RbKNaSb [P-3m1], As substituting for Sb, 1 in 8 / PBEsol+D3(BJ) / calculated largest energy gap near the Fermi level: 0.283 eV / calculated ε(lowest unoccupied) − ε(highest occupied): 0.283 eV
Ti8CN4 [R-3m, rhombohedral] / r2SCAN / density of states within about 0.4 eV of the Fermi energy: 0.524 states/eV per atom
CoAuCu4Sn6 [C2/m], (100) surface, 18.7 Å film / HSE12 (remark: doubtful: it includes the strain energy of another functional's geometry) / surface formation energy: 1.00 J/m^2
(010)-oriented Y2IrSi2 surface [C2/m, monoclinic], 6.3 Å film / r2SCAN / density of states within about 0.2 eV of the Fermi energy: 0.708 states/eV per atom
Sr2UCoO6 [Fm-3m, cubic] / MACE-MPA-0 (machine-learned potential) / Hill-averaged shear modulus G_H: 31.45 GPa / VRH Young's modulus: 85.92 GPa / second-order elastic constant C11: 148.8 GPa / second-order elastic constant C12: 85.90 GPa / second-order elastic constant C44: 31.44 GPa / highest phonon frequency at q = 0 for the cell used in the calculation: 718.4 cm^-1
Na3VF6 [P2_1/c, monoclinic] / AK13 / largest local magnetic moment (spin contribution): 1.934 μ_B
Co3Ni2AgAl15 [Cm, monoclinic] / r2SCAN / net magnetic moment μ: 0.11 μB/atom
(010)-oriented TaMoSi surface [Ima2, orthorhombic], 6.0 Å film / r2SCAN / surface formation energy: 3.10 J/m^2